formula, space group, case, method, remark, result
TiV2MoO10, P4, "neutral V vacancy, 28-atom cell", DFT (LDA), -, M_tot per cell 1 Bohr magnetons
KNaLiLaI6, #146, -, DFT-PBEsol, -, Debye temperature derived from elastic moduli 104.6 K
Pb6Se2SBr6, #12, -, DFT (LDA), -, theoretical E_gap 1.25 eV
Mn2CoZn(110), #99, d_slab = 8.0 Å, HISS, doubtful, electron work function 4.47 eV
Ga8Te3Se5, Cm, "sheet, 1 layer", r²SCAN+D3(BJ), doubtful, electron affinity (EA) 3.84 eV
FrRhF6, R-3, "Cl substituting for F, 1 in 18", DFT-HSE06, -, M_tot per cell 6 Bohr magnetons; largest atomic spin magnetic moment 1.185 Bohr magnetons
Ba3Pd4Zn4, #121, "gold-for-zinc substitution, 1 out of 12", AM05, -, N(E) within ~0.4 eV of EF 0.540 states/eV per atom
HgZn2Te3(010), #9, d_slab = 19.8 Å, DFT-PBEsol, -, ionization energy 5.02 eV
ScInS2, #194, -, DFT-PBEsol, -, lowest zone-center optical phonon frequency (negative if imaginary) 36.93 cm⁻¹
Ti4TaMo3C6, P1, -, DFT-HSE06, -, theoretical E_gap 0.00 eV
Zr2C (dizirconium carbide), #12, "fluorine-for-carbon substitution, 1 out of 12", DFT-HSE06, doubtful: it includes the strain energy of another functional's geometry, substitution energy -0.68 eV
FeIrCo4(110), #47, d_slab = 8.2 Å, DFT-PBEsol, not the ground state, electron work function 5.26 eV
KInTe2, #122, -, SevenNet-0 (machine-learned potential), doubtful: the cell is unstable against strain in DFT, bulk modulus 16 GPa
NbRuCu, #107, -, DFT-PBEsol, without LO-TO splitting, highest-frequency Γ mode without LO–TO splitting 241 cm⁻¹
TiRh2Sn, #139, -, DFT-r2SCAN, -, cell parameter a 4.121 Å; c 7.309 Å
Ag7Sn, #225, "neutral silver self-interstitial, tin-rich, 32 atoms/cell", PET-OMat-S (machine-learned potential), -, E_f 2.55 eV
Mg2CdZn2Te5, I-4m2, "(100) surface, 4.4 Å film", DFT-PBEsol, -, ionization energy 5.51 eV
RbIO3 (rubidium iodate), #31, "fluorine-for-oxygen substitution (2-fold site), 1 out of 24", DFT-PBEsol, -, substitution energy -0.61 eV
Co4NiAg3, #65, -, N12, -, volume per atom 13.0 Å³/atom
MgPd3Au3, #176, "cadmium-for-palladium substitution, 1 out of 12", rMS-RPBEl, doubtful: it includes the strain energy of another functional's geometry, substitution energy -0.06 eV
CaNi2P4(100), #70, d_slab = 6.4 Å, DFT-PBEsol, -, theoretical E_gap 0.00 eV
InAl2P2Sb, #44, -, PET-OMat-S (machine-learned potential), -, Debye temperature derived from elastic moduli 311.7 K
Au3InGaSn, #11, "neutral tin vacancy, 24-atom supercell", HSEsol, -, N(E) within ~0.4 eV of EF 0.296 states/eV per atom
Au8Ag3Al2(010), #65, d_slab = 7.5 Å, HSE12, doubtful: it includes the strain energy of another functional's geometry, surface energy 1.09 J/m2